Q: What does DFT-PBEsol give for CaPd3Si2 in P6/mmm (wavelength: 633, thickness: 10)?
A: The least plasma energy over polarisations is 3.94 eV, the reflectance at 633 nm is 55 %, the plasmonic quality −ε1/ε2 at 633 nm is 0.57, the lightness L* is 75, the redness a* is 4 and the yellowness b* is 4.

Task: estimate the r²SCAN+rVV10 result for AcTe₂S in Cmcm.
Answer: least plasma energy over polarisations 0.19 eV, share of sunlight that a flat surface absorbs 37 %, plasmonic quality −ε1/ε2 at 633 nm 1.61 and reflectance at 633 nm 65 %

Task: estimate the r²SCAN+rVV10 result for AgScOBr in Pmmn.
Answer: least plasma energy over polarisations 0.17 eV, share of sunlight that a flat surface absorbs 59 %, plasmonic quality −ε1/ε2 at 633 nm 0.00, reflectance at 633 nm 34 % and contrast of the reflectance between polarisations at 633 nm 36 points

Task: estimate the r²SCAN+D4 result for ThGeTe in I4/mmm.
Answer: least plasma energy over polarisations 1.65 eV, plasmonic quality −ε1/ε2 at 633 nm 0.00, reflectance at 633 nm 33 %, share of sunlight that a flat surface absorbs 55 % and share of daylight that a film 10 nm thick passes 35 %

Task: estimate the DFT (r2SCAN) result for TlPbTe₂Cl₂ in P4mm (wavelength: 1550, thickness: 10).
Answer: least plasma energy over polarisations 0.08 eV, ratio of the second-greatest to the greatest of the three principal plasma energies 1, width of the clear window above the lowest plasmon 0.00 eV, reflectance at 1550 nm 70 %, plasmonic quality −ε1/ε2 at 1550 nm 3.82 and lightness L* 72

Task: estimate the DFT (r2SCAN) result for HfGeS in P4/nmm (wavelength: 633, thickness: 10).
Answer: least plasma energy over polarisations 1.08 eV, reflectance at 633 nm 42 %, plasmonic quality −ε1/ε2 at 633 nm 0.00, lightness L* 72, redness a* 0.00 and yellowness b* -1

Q: What does r²SCAN+rVV10 give for Li₄Y₃S₅ in R3̄m?
A: The least plasma energy over polarisations is 0.22 eV, the share of sunlight that a flat surface absorbs is 50 %, the plasmonic quality −ε1/ε2 at 633 nm is 0.00 and the reflectance at 633 nm is 38 %.

Task: estimate the r²SCAN+rVV10 result for BaMg₂PbSn in P4/nmm (wavelength: 633, thickness: 10).
Answer: least plasma energy over polarisations 0.64 eV, ratio of the second-greatest to the greatest of the three principal plasma energies 1, reflectance at 633 nm 43 %, plasmonic quality −ε1/ε2 at 633 nm 0.00, lightness L* 75 and redness a* -3

Q: What does DFT-PBEsol give for ScAlTe in P4/nmm (wavelength: 800, thickness: 10)?
A: The least plasma energy over polarisations is 3.76 eV, the reflectance at 800 nm is 50 %, the plasmonic quality −ε1/ε2 at 800 nm is 0.00, the lightness L* is 74, the redness a* is -4 and the yellowness b* is -1.

Q: What does DFT-PBEsol give for CaZn in Cmcm (wavelength: 555, thickness: 10)?
A: The least plasma energy over polarisations is 3.74 eV, the ratio of the second-greatest to the greatest of the three principal plasma energies is 0.80, the reflectance at 555 nm is 73 %, the plasmonic quality −ε1/ε2 at 555 nm is 1.51, the lightness L* is 88 and the redness a* is -3.

Task: estimate the DFT (r2SCAN) result for RbZr₃C₂O₂ in P6₃/mmc (wavelength: 633, thickness: 10).
Answer: least plasma energy over polarisations 0.31 eV, width of the clear window above the lowest plasmon 0.08 eV, reflectance at 633 nm 38 %, plasmonic quality −ε1/ε2 at 633 nm 0.00, lightness L* 63 and redness a* 8

Task: estimate the r²SCAN+rVV10 result for Ca₂InS₃ in I4/mmm.
Answer: least plasma energy over polarisations 0.48 eV, share of sunlight that a flat surface absorbs 63 %, plasmonic quality −ε1/ε2 at 633 nm 0.00, reflectance at 633 nm 9 %, transmittance of daylight through a film 10 nm thick 92 % and contrast of the reflectance between polarisations at 633 nm 18 points

Task: estimate the DFT (r2SCAN) result for HfCuSiP in P4/nmm (wavelength: 633, thickness: 10).
Answer: least plasma energy over polarisations 2.13 eV, reflectance at 633 nm 46 %, plasmonic quality −ε1/ε2 at 633 nm 0.00, lightness L* 74, redness a* -3 and yellowness b* 2

Q: What does DFT-PBE give for Y2RuH2 in I4/mmm (wavelength: 633, thickness: 10)?
A: The least plasma energy over polarisations is 2.60 eV, the reflectance at 633 nm is 54 %, the plasmonic quality −ε1/ε2 at 633 nm is 0.02, the lightness L* is 76, the redness a* is 0.00 and the yellowness b* is 17.

Q: What does DFT (r2SCAN) give for In₄Sn in R3m (wavelength: 633, thickness: 10)?
A: The least plasma energy over polarisations is 8.21 eV, the ratio of the second-greatest to the greatest of the three principal plasma energies is 1, the reflectance at 633 nm is 88 %, the plasmonic quality −ε1/ε2 at 633 nm is 2.01, the lightness L* is 96 and the redness a* is -1.

Task: estimate the DFT (r2SCAN) result for Li₅Pt₃B in P6̄2m.
Answer: least plasma energy over polarisations 2.48 eV, share of sunlight that a flat surface absorbs 50 %, plasmonic quality −ε1/ε2 at 633 nm 0.00, reflectance at 633 nm 46 %, transmittance of daylight through a film 10 nm thick 27 % and contrast of the reflectance between polarisations at 633 nm 3 points

Q: What does r²SCAN+rVV10 give for TlIBr in I4/mmm?
A: The least plasma energy over polarisations is 0.14 eV, the share of sunlight that a flat surface absorbs is 46 %, the plasmonic quality −ε1/ε2 at 633 nm is 1.61, the reflectance at 633 nm is 63 % and the contrast of the reflectance between polarisations at 633 nm is 72 points.

Q: What does DFT (r2SCAN) give for MgCuSn in F4̄3m?
A: The least plasma energy over polarisations is 7.10 eV, the share of sunlight that a flat surface absorbs is 32 %, the plasmonic quality −ε1/ε2 at 250 nm is 1.09, the reflectance at 250 nm is 63 % and the transmittance of daylight through a film 10 nm thick is 69 %.

Q: What does DFT (r2SCAN) give for Y₂RuGe₂ in C2/m (wavelength: 633, thickness: 10)?
A: The least plasma energy over polarisations is 1.71 eV, the ratio of the second-greatest to the greatest of the three principal plasma energies is 0.90, the reflectance at 633 nm is 46 %, the plasmonic quality −ε1/ε2 at 633 nm is 0.00, the lightness L* is 72 and the redness a* is 3.

Task: estimate the r²SCAN+rVV10 result for Y₈B₉F₈ in Amm2.
Answer: least plasma energy over polarisations 0.72 eV, share of sunlight that a flat surface absorbs 60 %, plasmonic quality −ε1/ε2 at 633 nm 0.00, reflectance at 633 nm 27 %, transmittance of daylight through a film 10 nm thick 68 % and contrast of the reflectance between polarisations at 633 nm 18 points

Q: What does r²SCAN+rVV10 give for Ca₃SbF₄ in P4/mmm?
A: The least plasma energy over polarisations is 0.02 eV, the share of sunlight that a flat surface absorbs is 46 %, the plasmonic quality −ε1/ε2 at 633 nm is 1.55 and the reflectance at 633 nm is 64 %.

Task: estimate the r²SCAN+rVV10 result for Sr₅Cu₆ThO₁₂ in C2/m.
Answer: least plasma energy over polarisations 0.22 eV, share of sunlight that a flat surface absorbs 60 %, reflectance at 633 nm 16 %, transmittance of daylight through a film 10 nm thick 87 %, contrast of the reflectance between polarisations at 633 nm 2 points and ratio of the second-greatest to the greatest of the three principal plasma energies 0.99

Task: estimate the DFT-PBEsol result for BaPd₃Pt₂ in P6/mmm (wavelength: 633, thickness: 10).
Answer: least plasma energy over polarisations 3.42 eV, ratio of the second-greatest to the greatest of the three principal plasma energies 0.61, reflectance at 633 nm 61 %, plasmonic quality −ε1/ε2 at 633 nm 0.31, lightness L* 83 and redness a* -3

Task: estimate the DFT (r2SCAN) result for CaCuSi in P6₃/mmc.
Answer: least plasma energy over polarisations 2.12 eV, share of sunlight that a flat surface absorbs 39 %, plasmonic quality −ε1/ε2 at 555 nm 0.68, reflectance at 555 nm 66 %, transmittance of daylight through a film 10 nm thick 41 % and contrast of the reflectance between polarisations at 555 nm 42 points

Q: What does DFT-PBEsol give for IrPd₃Pt₄P in Cmcm (wavelength: 633, thickness: 10)?
A: The least plasma energy over polarisations is 2.59 eV, the ratio of the second-greatest to the greatest of the three principal plasma energies is 0.93, the reflectance at 633 nm is 69 %, the plasmonic quality −ε1/ε2 at 633 nm is 0.50, the lightness L* is 86 and the redness a* is 0.00.

Task: estimate the DFT (r2SCAN) result for Hg2AuSbF6 in R-3 (wavelength: 633, thickness: 10).
Answer: least plasma energy over polarisations 0.13 eV, width of the clear window above the lowest plasmon 0.00 eV, reflectance at 633 nm 66 %, plasmonic quality −ε1/ε2 at 633 nm 7.85, lightness L* 83 and redness a* -4

Task: estimate the DFT-PBEsol result for CaIr₂Si₂ in I4/mmm (wavelength: 532, thickness: 10).
Answer: least plasma energy over polarisations 4.15 eV, reflectance at 532 nm 48 %, plasmonic quality −ε1/ε2 at 532 nm 0.06, lightness L* 74, redness a* -4 and yellowness b* 12

Task: estimate the DFT (r2SCAN) result for KBi in Pmma.
Answer: least plasma energy over polarisations 1.77 eV, share of sunlight that a flat surface absorbs 52 %, plasmonic quality −ε1/ε2 at 1550 nm 0.00, reflectance at 1550 nm 31 %, contrast of the reflectance between polarisations at 1550 nm 48 points and ratio of the second-greatest to the greatest of the three principal plasma energies 0.65

Task: estimate the DFT-PBEsol result for magnesium diazide in P6₃/m (wavelength: 800, thickness: 10).
Answer: least plasma energy over polarisations 1.38 eV, ratio of the second-greatest to the greatest of the three principal plasma energies 0.42, width of the clear window above the lowest plasmon 6.26 eV, reflectance at 800 nm 54 %, plasmonic quality −ε1/ε2 at 800 nm 0.82 and lightness L* 70

Task: estimate the r²SCAN+rVV10 result for NdYSbTe₃ in Pmm2 (wavelength: 633, thickness: 10).
Answer: least plasma energy over polarisations 0.55 eV, ratio of the second-greatest to the greatest of the three principal plasma energies 0.98, reflectance at 633 nm 29 %, plasmonic quality −ε1/ε2 at 633 nm 0.00, lightness L* 62 and redness a* 1

Task: estimate the DFT (r2SCAN) result for Y₄NbTe₅ in I4/m (wavelength: 633, thickness: 10).
Answer: least plasma energy over polarisations 2.82 eV, ratio of the second-greatest to the greatest of the three principal plasma energies 0.60, reflectance at 633 nm 47 %, plasmonic quality −ε1/ε2 at 633 nm 0.45, lightness L* 64 and redness a* 13

Task: estimate the DFT (r2SCAN) result for Mg₅Hg₃Ga₂ in P4/mmm.
Answer: least plasma energy over polarisations 8.82 eV